Simulation summary

We ran r2SCAN meta-GGA on monoclinic TlCu3S2 (P21/c, no. 14) and found that its magnetic moment is 0.00 μB per atom.

When triclinic Ag5CuO8 (P-1, no. 2) is calculated with r2SCAN+U, the magnetic moment is 0.00 μB per atom.

When tetragonal MgGeAs2 (I-42d, no. 122) (wavelength: 670, thickness: 2500, diameter: 30, bias: 5, gap: HSE06, bands: semilocal) is calculated with AMSET (on r2SCAN's bands), the mobility of electrons in the photodiode is 2227.1 cm²/(V s) and the mobility of holes in the photodiode is 388.7 cm²/(V s).

We ran Meep, on r2SCAN+rVV10 with the gap of HSE06 on cubic PbSn3Te4 (Pm-3m, no. 221) and found that its wire-grid extinction ratio at 248 nm is 9.9 dB and its wire-grid transmittance at 248 nm is 40 %.